First-principles data

With HSE06-D3(BJ) on r2SCAN+rVV10 geometries, we obtain for one H2 molecule on free-standing monolayer 1H-MoSe2 with a vacancy of one Mo and three of its Se neighbours (cut from the upper face) (in its physisorption well on the upper side) (remark: the defect has reconstructed, with an atom moved to another site; the molecule can also react with the sheet) a calculated gap between the filled and empty levels at Γ (in a periodic sheet of 77 atoms) of 1.30 eV.